Calculated properties

At the HSE06 on r2SCAN geometries level, a Ga atom (neighbours O at 1.82, 1.86 and 1.89 Å; nearest metal Ga at 3.19 Å; 1.73 Å from the defect) with the most spin in its sphere at an O vacancy (charge +1; the missing O was bonded to 1 In, 1 Ga and 1 Zn; nearest metals Ga at 1.7 Å, Zn at 2.1 Å, In at 2.4 Å, Zn at 3.0 Å and Ga at 3.5 Å) in amorphous InGaZnO4 (a-InGaZnO4) (remark: a learned potential made the glass; this form is never the stable one in HSE06) shows a s-channel spin population in the atom's projector augmented-wave sphere of 0.112 electrons, a p component of the local spin magnetization in the PAW sphere of 0.117 electrons and a d spin density integrated over the atom's PAW sphere of 0.006 electrons.